DFT results

| compound | symmetry | method | average DOS within approximately ±0.2 eV of the Fermi level [states/eV per atom] | average Fermi velocity [10⁵ m/s] |
|---|---|---|---|---|
| La-Y-In compound LaY2In | P4/mmm | GGA-PBEsol | 0.979 | 2.924 |